Computed values

compound  space group  theory  remark  B_0 [GPa]
Y2InN  R-3m, #166  SevenNet-l3i5 (machine-learned potential)  -  90
ZrPtAg  I4mm, #107  HISS  -  157
Ti2Pt2GePb  R3m, #160  LDA  -  158
Pb3Zn2Te5  C2/m, #12  PBEsol  -  44
Nb2CSi  Pmn21, #31  PET-OMat-S (machine-learned potential)  -  165
Na2AcYTe3S  Pm, #6  PBEsol  -  25
HfZr5Al3N3  Cm, #8  PET-OMat-S (machine-learned potential)  -  131
KRb3I4Br2Cl2  P1, #1  r²SCAN  -  10
CaCdO2  R-3m, #166  PBEsol  -  129
BaIrSnO6  P312, #149  HSE06  not the ground state  92
GaAl2N2As  I-4m2  PET-OMat-S (machine-learned potential)  -  119
MgCuAl  Cmcm, #63  PBEsol  -  78